compound & case & functional & remark & transition-state O–H bond length for the bond being broken [Å] & imaginary frequency of the transition state (magnitude, rigid slab) [1/cm] & Bader charge on the adsorbate in the transition state (net) [e] & ZPE(TS) − ZPE(reactant state) [eV] \\
\hline
the reaction OH* → H* + O* on Mo(110) precovered with 8.0 O per nm² & 1.12 nm² cell & rev-vdW-DF2 & the layer rearranges into a higher form than its reference, and a lower one may exist & 1.27 & 1467 & -0.85 & -0.16 \\